Calculations on hexagonal Ti₃TaC₂ in P6₃/mmc, No. 194 with MS-PBEl yield a N(E) within ~0.4 eV of E_F of 0.587 states/eV per atom.
With HISS, we obtain for a germanium-on-gallium substitution in trigonal Fe₆Ga₂B in P31m, No. 157 (1 of 6 replaced) a N(E) within ~0.4 eV of E_F of 0.206 states/eV per atom, an electron spin polarization in an energy window around E_F of -7.38 %, a total magnetization of the cell of 47.99 μ_B and a maximum atom-resolved spin moment of 3.039 μ_B.
Calculations on triclinic LaMnAl₁₁ in P1̄, No. 2 with r2SCAN yield a N(E) within ~0.4 eV of E_F of 0.444 states/eV per atom.
Calculations on an iridium-on-cobalt substitution in Heusler TiCo₂Al in Fm3̄m, No. 225 (1 of 16 replaced) with PBEsol yield a N(E) within ~0.4 eV of E_F of 0.556 states/eV per atom, an electron spin polarization in an energy window around E_F of 38.92 %, a total magnetization of the cell of 7.821 μ_B and a maximum atom-resolved spin moment of 0.648 μ_B.